Simulation summary

Bi2GaS4I in C2/m, monoclinic was studied in PBEsol, where its average distance from the Ga site to its 6 nearest neighbors equals 2.506 Å.